DFT results

| Compound | Symmetry | Case | Functional | Remark | E_form [eV per atom] | measured |
|---|---|---|---|---|---|---|
| ordered HfSe1.5S0.5 | - | two-dimensional (2D) nanosheet | DFT-PBEsol | - | -1.4 | - |
| TiTaNbC3 | P-3m1 | P-3m1 order with 0% unlike pairs | DFT-PBEsol | - | -0.8 | - |
| VLi2Se2 | P-4m2, no. 115 | - | DFT-PBEsol | - | -0.8 | - |
| LiNiP | P4/nmm | - | DFT-PBEsol | doubtful: it includes the strain energy of another functional's geometry | -0.6 | - |
| Al2Ga2Sr | Imm2, no. 44 | - | MACE-MPA-0 (machine-learned potential) | - | -0.3 | - |
| W2TaZrN4 | R-3m, no. 166 | - | PET-OMAD-S (machine-learned potential) | - | -0.8 | - |
| CuAuNa4P2 | C2/m, no. 12 | - | DFT-PBE | - | -0.4 | - |
| CdMn5Se6 | C2/m | - | DFT-PBE | not the ground state; doubtful | -0.3 | - |
| ordered Cd0.75Hg0.25Te0.5Se0.5 | Pm, no. 6 | - | PET-OMAD-S (machine-learned potential) | - | -0.4 | - |
| MgCd5S6 | Cm, no. 8 | - | DFT-PBE | - | -0.8 | - |
| AuAsP2S7 | C2, no. 5 | - | DFT-PBEsol | - | -0.1 | - |
| Au2NiSrAs | P4/nmm, no. 129 | - | DFT-PBE | - | -0.5 | - |
| Cu4RbS3 | P4/mmm, no. 123 | - | TPSS | doubtful: it includes the strain energy of another functional's geometry | -0.4 | - |
| Sn2CdSeTe2 | P3m1 | - | DFT-PBE | - | -0.4 | - |
| ordered MoSSe0.75Te0.25 | Pm, no. 6 | - | DFT (LDA) | doubtful: it includes the strain energy of another functional's geometry | -0.8 | - |
| La3NaAu2O6 | C2/m | - | revPBE | - | -2.3 | - |
| Zn5MgTe6 | Pmm2, no. 25 | - | DFT-PBEsol | - | -0.5 | - |
| ZnMgAsF | P3m1, no. 156 | - | DFT-PBEsol | - | -1.1 | - |
| Sn2CdCaLi4 | R-3m, no. 166 | - | MACE-MPA-0 (machine-learned potential) | - | -0.4 | - |
| Nb4CN3 | Pm-3m, no. 221 | - | DFT-PBE | - | -0.9 | - |
| VCaPbO4 | I4mm, no. 107 | - | DFT-PBE | doubtful: it includes the strain energy of another functional's geometry | -2.2 | - |
| ZnBeTe2 | P3m1, no. 156 | - | AM05 | - | -0.3 | - |
| ordered IrGe0.4Si0.6 | P4/mmm, no. 123 | - | DFT-PBE | doubtful: it includes the strain energy of another functional's geometry | -0.2 | - |
| Cd2K4CS2 | P4/mmm, no. 123 | - | DFT (LDA) | doubtful: it includes the strain energy of another functional's geometry | -0.1 | - |
| TiCo6Ge3Si3 | P3m1 | - | DFT-PBE | - | -0.4 | - |
| tetragonal PdO | P42/mmc, no. 131 | - | DFT-PBEsol | doubtful | -0.5 | formation enthalpy = -112.6 kJ/mol (298 K) |
| ordered Ge0.5Si0.5O2 | P-421m, no. 113 | - | DFT-PBE | doubtful: it includes the strain energy of another functional's geometry | -2.0 | - |
| cubic GeTe | - | - | DFT-r2SCAN | - | 0.0 | GeTe (R3m): formation enthalpy = -7.8 kcal/mol (298 K) |
| Ti2SnBa3O9 | P4/mmm, no. 123 | - | DFT-PBE | - | -2.8 | - |
| Ni2Co4Ir | Cm, no. 8 | - | DFT (LDA) | - | 0.0 | - |
| Al2TiLaO6 | R32, no. 155 | - | DFT-r2SCAN | doubtful: it includes the strain energy of another functional's geometry | -3.3 | - |
| Pt4YLaGe4 | P4mm, no. 99 | - | DFT-PBE | - | -0.9 | - |